Simulation summary

cyclo[C(C(CH3)2)CHCHC(CH2)CHCH] adsorbate on the (0001) surface of ruthenium by detailed balance with unit sticking on optB88-vdW//rev-vdW-DF2 (remark: the same calculation in rev-vdW-DF2 missed its lab check on binding energies) -> log10 k_des (s⁻¹) at 200 °C -24.0, log10 k_des (s⁻¹) at 300 °C -16.2, log10 k_des (s⁻¹) at 400 °C -10.8
BCl3 adsorbed on the Mo (110) facet by detailed balance with unit sticking on rev-vdW-DF2 (remark: this method missed its lab check on binding energies) -> log10 k_des (s⁻¹) at 200 °C -5.8, log10 k_des (s⁻¹) at 300 °C -1.9, log10 k_des (s⁻¹) at 400 °C 0.7